LDA predicts that MnP-type vanadium arsenide (#62) (+3% biaxial strain in the (010) plane) has a DOS within ~0.2 eV of E$_{F}$ of 0.645 states/eV per atom.